Calculations on Mg5Pt4Ag (P4/mmm) with r2SCAN yield a G of 52.8 GPa, a Young's modulus (Y) of 137 GPa, a Poisson ratio of 0.30, a mass density of 10.5 g/cm3, an incompressibility K of 113 GPa and a universal anisotropy index (5G_V/GR + KV/KR − 6) of 1.4.
With r2SCAN, we obtain for Ti4Nb3Pt2 (P-3m1) a reflectivity at 450 nm of 63 %, a reflectivity at 550 nm of 67 %, a reflectivity at 633 nm of 70 % and a reflectivity at 650 nm of 70 %.